Computed values

According to r2SCAN, KLaHf2O6 (potassium lanthanum hafnium oxide) in Pmm2, No. 25 has a volume of 13.9 Å³/atom.

At the r2SCAN level, In4Ag2LiNaS8 in C2, No. 5 (+4.5% biaxial strain in the (001) plane, other dimensions held) shows a mean electron mass of 0.21 m_e.

At the rev-vdW-DF2 level, PbSi2C2Sn in P3m1, No. 156 (-2.4% uniaxial strain along [0001]) (remark: doubtful) shows an energy relative to the unstrained cell of 3.148 meV/atom.

According to r2SCAN, NaAuC2N2 in R-3 (at 5 GPa) has a lattice constant a of 6.024 Å, a lattice constant c of 25.42 Å, a density of 5.089 g/cm³, a mean distance to the nearest neighbour of 1.501 Å, a shortest distance from Na to its first shell of neighbours of 2.355 Å and a longest distance from Na to its first shell of neighbours of 2.423 Å.

At the PBEsol0 level, příbramite (CuSbSe2) shows a calculated smallest direct gap of 1.964 eV.

In the lab, HfO2 (P21/c) shows a formation enthalpy of -1140 kJ/mol (monoclinic, 298 K). At the LDA level, monoclinic HfO2 in P21/c (remark: doubtful: it includes the strain energy of another functional's geometry) shows an energy of formation of -3.98 eV/atom.

According to LAK, the Co-Ni-Al compound CoNiAl2 in P4/mmm, No. 123 (-3.6% biaxial strain in the (110) plane, other dimensions held) has a net moment of 0.28 μB/atom.

At the PBEsol level, TiCr3N4 in Pm-3m (remark: not the ground state) shows a lowest optical phonon at the zone centre (negative if imaginary) of 151.9 cm⁻¹.

According to PET-OMat-S (machine-learned potential), Au4PbSnP4 (gold lead tin phosphide) in Amm2, No. 38 has a bulk modulus of 79 GPa.

At the PBEsol level, NaMgAs (sodium magnesium arsenide) in P4/nmm, No. 129 (at 0.5 GPa) (remark: doubtful) shows a mean electronic relative permittivity of 8.159.

According to PBE+D3(BJ), VSe2 in P-3m1 (remark: not the ground state) has a lowest optical phonon at the zone centre (negative if imaginary) of 147.9 cm⁻¹.

According to PBE, Ti3Nb3Al2C4 (titanium niobium aluminum carbide) in P-3m1, No. 164 (+3% biaxial strain in the (10-10) plane) has a calculated band gap of 0.00 eV.